Calculated properties

At the r2SCAN+rVV10 level, a single Zr adatom at a B step (with a triangular microfacet) of Zr(0001) (remark: this method missed its lab check on metal adatoms; the slab's magnetism may be an artefact) shows an adatom adsorption energy at the lower step edge, referenced to the isolated atom (negative if bound) of -5.744 eV. According to DFT (PBEsol), a single Mn atom adsorbed at the B step edge (triangular microfacet) of Al(111) (remark: the same calculation in r2SCAN+rVV10 missed its lab check on metal adatoms; the adatom is metastable, as it's lower once it enters or rearranges the surface) has an adatom adsorption energy at the lower step edge, referenced to the isolated atom (negative if bound) of -3.543 eV. According to DFT (PBEsol), a single Ag atom adsorbed at the B step edge (triangular microfacet) of Os(0001) (remark: the same calculation in r2SCAN+rVV10 missed its lab check on metal adatoms) has an adatom adsorption energy at the lower step edge, referenced to the isolated atom (negative if bound) of -3.420 eV. At the DFT (PBEsol) level, a single Ni adatom at a close-packed step of Ta(110) (remark: the same calculation in r2SCAN+rVV10 missed its lab check on metal adatoms) shows an adatom adsorption energy at the lower step edge, referenced to the isolated atom (negative if bound) of -6.043 eV. According to DFT (PBEsol), a single Cu adatom at a close-packed step of Pd(100) (remark: the same calculation in r2SCAN+rVV10 missed its lab check on metal adatoms) has an adatom adsorption energy at the lower step edge, referenced to the isolated atom (negative if bound) of -4.074 eV. At the RPBE level, a single In adatom at a B step (with a triangular microfacet) of Zn(0001) (remark: the same calculation in r2SCAN+rVV10 missed its lab check on metal adatoms) shows an adatom adsorption energy at the lower step edge, referenced to the isolated atom (negative if bound) of -1.920 eV. According to RPBE, a single Bi atom adsorbed at the B step edge (triangular microfacet) of Pt(111) (remark: the same calculation in r2SCAN+rVV10 missed its lab check on metal adatoms; the program warned about an electronic state) has an adatom adsorption energy at the lower step edge, referenced to the isolated atom (negative if bound) of -4.088 eV. According to DFT (PBEsol), an isolated Ir adatom at the A step of stepped Re(0001) (square microfacet) (remark: the same calculation in r2SCAN+rVV10 missed its lab check on metal adatoms) has an adatom adsorption energy at the lower step edge, referenced to the isolated atom (negative if bound) of -8.993 eV. At the RPBE level, an isolated Ru adatom at the A step of stepped Hf(0001) (square microfacet) (remark: the same calculation in r2SCAN+rVV10 missed its lab check on metal adatoms; the slab's magnetism may be an artefact) shows an adatom adsorption energy at the lower step edge, referenced to the isolated atom (negative if bound) of -7.072 eV. According to RPBE, an isolated Pd adatom at the A step of stepped Ag(111) (square microfacet) (remark: the same calculation in r2SCAN+rVV10 missed its lab check on metal adatoms) has an adatom adsorption energy at the lower step edge, referenced to the isolated atom (negative if bound) of -2.697 eV. At the r2SCAN+rVV10 level, a single Sb adatom at a close-packed step of Ir(100) (remark: not checked against measurements) shows an adatom adsorption energy at the lower step edge, referenced to the isolated atom (negative if bound) of -5.831 eV. At the RPBE level, a single Fe adatom at an A step (with a square microfacet) of Co(0001) (remark: the same calculation in r2SCAN+rVV10 missed its lab check on metal adatoms) shows an adatom adsorption energy at the lower step edge, referenced to the isolated atom (negative if bound) of -4.043 eV. At the RPBE level, a single In adatom at an A step (with a square microfacet) of Au(111) (remark: the same calculation in r2SCAN+rVV10 missed its lab check on metal adatoms) shows an adatom adsorption energy at the lower step edge, referenced to the isolated atom (negative if bound) of -2.635 eV. According to DFT (PBEsol), a single Sn atom adsorbed at the B step edge (triangular microfacet) of Ti(0001) (remark: the same calculation in r2SCAN+rVV10 missed its lab check on metal adatoms; the adatom is metastable, as it's lower once it enters or rearranges the surface) has an adatom adsorption energy at the lower step edge, referenced to the isolated atom (negative if bound) of -5.197 eV. According to RPBE, a single Nb adatom at a close-packed step of W(110) (remark: the same calculation in r2SCAN+rVV10 missed its lab check on metal adatoms) has an adatom adsorption energy at the lower step edge, referenced to the isolated atom (negative if bound) of -6.695 eV.